Simulation summary

Within MACE-MPA-0 (machine-learned potential), Sc4SiTe3 (Pm-3m) (remark: without LO-TO splitting) is found to have a highest phonon wavenumber at q = 0 (without LO–TO splitting) of 230 cm⁻¹.
TeAsBr (C2/m) was studied in HSE06+D3, where its d_min(Te–any atom) equals 2.635 Å.
K2BaIrO5 (Immm) (+0.5% biaxial strain in the (001) plane) was studied in r2SCAN, where its DOS within ~0.2 eV of E_F equals 0.696 states/eV per atom, its E_strained − E_unstrained equals 0.416 meV/atom and its ⟨σ_∥⟩ (tension positive) equals 1.080 GPa.
ordered Hf0.25Zr0.25Ti0.5NbGe (Amm2) (+1% uniaxial strain along [100]) was studied in MACE-MPA-0 (machine-learned potential), where its V/N equals 18.1 Å³ per atom.
BTe (Fmm2) was studied in GLLB-SC (remark: doubtful), where its effective mass of electrons equals 0.31 m0.
Within SCAN, ordered AgAl0.25Ga0.75Te2 (C2) (remark: doubtful: it includes the strain energy of another functional's geometry) is found to have a heat of formation of -0.30 eV per atom.
AgHoO2 (R-3m) was studied in r2SCAN (remark: not the ground state), where its net spin moment equals 1.00 Bohr magnetons per atom.
Within HSE06+D3(BJ), C3H12AlN (R3m) is found to have a V/N of 9.3 Å³ per atom.
CrPb (P213) was studied in PBEsol (remark: not the ground state), where its V/N equals 20.5 Å³ per atom.
Within r2SCAN, Re5Fe3 (Cmmm) is found to have a DOS within ~0.2 eV of E_F of 0.900 states/eV per atom, a Voigt–Reuss–Hill shear modulus of 167.1 GPa, a VRH-averaged elastic modulus E of 433.8 GPa, an isotropic Poisson ratio (VRH) of 0.298, a polycrystalline longitudinal sound velocity of 5.757 km s⁻¹ and a shear sound speed (polycrystalline) of 3.090 km s⁻¹.
ZnGaAlS4 (I-4) (+2.4% biaxial strain in the (001) plane, other dimensions held) was studied in MACE-MPA-0 (machine-learned potential), where its E_strained − E_unstrained equals 7.186 meV/atom and its ⟨σ_∥⟩ (tension positive) equals 2.128 GPa.
Within MACE-MPA-0 (machine-learned potential), LiMnBi (P4/nmm) (remark: not the ground state) is found to have an elastic constant C44 of 3.00 GPa, an isotropic Poisson ratio (VRH) of 0.399, a polycrystalline longitudinal sound velocity of 2.283 km s⁻¹, a shear sound speed (polycrystalline) of 0.937 km s⁻¹ and a Debye temperature from elastic constants of 109.4 K.
Within TPSS, HfAuF6 (Fm-3m) is found to have a calculated band-gap energy of 0.00 eV.
GaSnBi (I4mm) was studied in PET-OMAD-S (machine-learned potential), where its lowest zone-centre optic mode frequency (negative when imaginary) equals 36.15 cm⁻¹.
Experiment gives unstrained Ta2O5 (phase not stated) a band gap of 4.2 eV (300 K). Within DD-PBE0+SOC, Ta2O5 (P-1) (on the lattice of V2O5) is found to have a calculated band-gap energy of 5.29 eV.
C4H8N2O2S (P-1) was studied in HSE06+D3 (remark: doubtful), where its effective mass of electrons equals 3.07 m0.
Within HSE06, Ca2ZnNSb (P21/m) (+0.5% biaxial strain in the (100) plane) is found to have a V/N of 22.2 Å³ per atom.
Ag3TlZrS4 (P-43m) was studied in PET-OMAD-S (machine-learned potential) (remark: without LO-TO splitting), where its highest phonon wavenumber at q = 0 (without LO–TO splitting) equals 385 cm⁻¹.
Cs4AuH3 (Fmmm) was studied in r2SCAN, where its calculated minimum vertical band gap equals 1.902 eV.
Within r2SCAN+rVV10, PdPtCu2O4 (P2/m) is found to have a calculated band-gap energy of 0.00 eV.
Ba2MnSe4 (Fmmm) (-3% uniaxial strain along [100], other dimensions held) was studied in r2SCAN (remark: not the ground state), where its mean nearest-neighbor separation equals 2.698 Å, its shortest center-to-vertex distance in the Mn coordination polyhedron equals 2.406 Å and its largest Mn–ligand distance in the first coordination shell equals 2.582 Å.
C12H11Cl3CoN6 (P-1) was studied in PBEsol+DMFT, where its max. long-lived d moment (PM state) equals 2.836 Bohr magnetons and its instantaneous d-shell moment (maximum over sites) equals 2.868 Bohr magnetons.
Au7Al (P-1) was studied in r2SCAN, where its V/N equals 17.3 Å³ per atom.
Pb2NiWO6 (C2/m) was studied in r2SCAN, where its avg. NN distance at the Ni site (6 neighbors) equals 2.073 Å.
LaGa2Si2 (P-3m1) was studied in HSE06, where its calculated band-gap energy equals 0.00 eV.
Within HSE06, TiTe3 (P21/m) is found to have a calculated band-gap energy of 0.00 eV.
Ti2VPtN (P4/mmm) was studied in LDA (VWN), where its DOS within ~0.2 eV of E_F equals 0.742 states/eV per atom.
ordered Sc0.4In0.2Ga0.4N (P-1) (P-1 order with 56% unlike pairs) was studied in PBEsol, where its effective mass of electrons equals 0.56 m0.
Within MVS, Fe5Pb (Cmmm) is found to have a net spin moment of 2.25 Bohr magnetons per atom.
Pb2Ge3C (Cm) was studied in LAK, where its DOS within ~0.2 eV of E_F equals 0.111 states/eV per atom.
Within r2SCAN, Mg2Y3In (P-3m1) is found to have a heat of formation of -0.34 eV per atom.
W2RuCo5 (Amm2) was studied in r2SCAN, where its a-axis lattice constant equals 4.110 Å, its unit-cell parameter b equals 5.144 Å, its c lattice constant equals 8.912 Å, its theoretical density equals 13.46 g/cc, its mean nearest-neighbor separation equals 2.500 Å and its shortest center-to-vertex distance in the W coordination polyhedron equals 2.501 Å.